Hf8CoPd9Sn8 [F-43m]
functional: r²SCAN
heat of formation: -0.68 eV per atom

CsFeO2 [Ima2]
functional: r²SCAN+U
heat of formation: -1.77 eV per atom

Ga₂AlSbTe₆ [P1]
functional: r²SCAN+rVV10
heat of formation: -0.33 eV per atom

NbVO₅ [P4₂/m]
functional: r²SCAN
heat of formation: -2.54 eV per atom

ordered Hf₀.₅Zr₁.₅C [R3m]
functional: r²SCAN
heat of formation: -0.72 eV per atom

Y₂Ti₂Si₃ [I2₁3]
functional: r²SCAN
heat of formation: -0.53 eV per atom

Co₃RhSi₂ [Pmn2₁]
functional: r²SCAN
heat of formation: -0.39 eV per atom

LaCoSi₂ [R-3m]
functional: r²SCAN
heat of formation: -0.70 eV per atom

Y2TiSnO6 [R-3]
functional: r²SCAN+rVV10
heat of formation: -3.23 eV per atom

KGaTe₂ [Fdd2]
functional: r²SCANh
heat of formation: -0.85 eV per atom

K4BN2Cl [C2/m]
functional: r²SCAN
heat of formation: -0.96 eV per atom

Ca3Sb [Pm-3m]
functional: r²SCAN
heat of formation: -0.62 eV per atom

sodium beryllate (Na₂BeO₂) [C2/m]
functional: r²SCAN
heat of formation: -2.04 eV per atom

YIn₃O₆ [Pcca]
functional: r²SCAN
heat of formation: -2.33 eV per atom

HfGe₂N₄ [P-3m1]
functional: r²SCAN
heat of formation: -0.67 eV per atom

Hf2VAu [P4/nmm]
functional: r²SCAN
heat of formation: -0.32 eV per atom

W3OsC2 [P-6m2]
functional: r²SCAN
heat of formation: -0.07 eV per atom

CsGe [I41/acd]
functional: HSEsol
heat of formation: -0.23 eV per atom

Zn4CO [P1]
functional: r²SCAN
heat of formation: -0.44 eV per atom

TiNbSn₂ [P6₃/mmc]
functional: r²SCAN
heat of formation: 0.02 eV per atom

Na₂AgCoF₇ [C2/c]
functional: r²SCAN+U
heat of formation: -2.23 eV per atom

Ni₆AlSi [P4/mmm]
functional: r²SCAN
heat of formation: -0.43 eV per atom

Al2ZrS5 [C2/c]
functional: r²SCAN+rVV10
heat of formation: -1.39 eV per atom

ruthenium trioxide (RuO₃) [Immm]
functional: r²SCAN+rVV10
heat of formation: -0.90 eV per atom

BaCrMoTe₄ [Pnma]
functional: r²SCAN
heat of formation: -0.76 eV per atom

CaMgBe₄P₄ [P2/m]
functional: r²SCAN
heat of formation: -0.71 eV per atom

Nb3NiSi2 [Pmc21]
functional: r²SCAN
heat of formation: -0.68 eV per atom

LaW₂N₃ [P2/m]
functional: r²SCAN
heat of formation: -0.77 eV per atom

VMnFeGa [F-43m]
functional: r²SCAN
heat of formation: -0.20 eV per atom

CuGeP [Cc]
functional: r²SCAN+rVV10
heat of formation: 0.01 eV per atom

LiFeSe2 [P3m1]
functional: r²SCAN+rVV10
heat of formation: -0.65 eV per atom

Li₂BeCl₄ [P-3m1]
functional: r²SCAN0
heat of formation: -1.93 eV per atom
measured: Li2BeCl4 (phase not stated): formation enthalpy = -1320 kJ/mol (298 K)